Within r²SCAN + spin-orbit coupling, hexagonal BaCuSb in P63/mmc (remark: The undoped crystal's own electrons and holes change the coefficient by 10 μV/K or more up to 10²⁰ per cm³ at 300 K, up to 10²⁰ at 600 K and up to 10²⁰ at 900 K, and the second set's often at heavier doping and lower temperature too. Those values, of which some even have their sign reversed, hang on the overlap, and on giving electrons and holes the same relaxation time. r2SCAN can close a real gap. HSE06 gives these bands no gap) is found to have a ni(300 K) of 6.6e+19 cm⁻³, a ni(600 K) of 9.3e+19 cm⁻³ and a ni(900 K) of 1.4e+20 cm⁻³. Ga4BiAs3 in Amm2 was studied in r²SCAN + spin-orbit coupling (remark: The undoped crystal's own electrons and holes change the coefficient by 10 μV/K or more up to 10¹⁹ per cm³ at 300 K, up to 10²⁰ at 600 K and up to 10²⁰ at 900 K, and the second set's often at heavier doping and lower temperature too. Those values, of which some even have their sign reversed, hang on the overlap, and on giving electrons and holes the same relaxation time. r2SCAN can close a real gap. HSE06 gives these bands a gap of 0.04 eV), where its ni(300 K) equals 7.5e+18 cm⁻³, its ni(600 K) equals 2.1e+19 cm⁻³ and its ni(900 K) equals 4.2e+19 cm⁻³. Within HSE06 + spin-orbit coupling, tetragonal Zn2SnGeP4 in I-4 is found to have a ni(900 K) of 8.8e+14 cm⁻³. monoclinic Ge2TeS2 in Cc was studied in HSE06 + spin-orbit coupling, where its ni(900 K) equals 2.7e+15 cm⁻³.